Within PBEsol, the (100) face of alpha-MoSi2 (I4/mmm) (6.4 Å thin film) is found to have an E_vac − E_F of 4.75 eV. As measured, MoSi2 (I4/mmm) has a work function of 4.73 eV. Within PBE, TiMoC (P3m1) is found to have a N(E) within ~0.4 eV of E_F of 0.614 states/eV per atom. In4Sb3As (I-42m) was studied in PBE, where its density equals 6.889 g/cm³, its avg. NN distance r_NN equals 2.950 Å, its lattice parameter a equals 8.235 Å, its unit-cell parameter c equals 6.394 Å, its avg. distance from Sb to its 6 NNs equals 3.113 Å and its avg. distance from As to its 6 NNs equals 2.983 Å. Within TPSS, a neutral W monovacancy (next to 4 Co and 4 W) in TaCoW2 (F-43m) (32-atom host supercell) (remark: not the ground state) is found to have a N(E) within ~0.4 eV of E_F of 0.661 states/eV per atom, a spin polarization near the Fermi level of 18.14 %, a cell spin magnetic moment of 10.07 Bohr magnetons and a largest local spin magnetic moment μ_spin of 1.335 Bohr magnetons.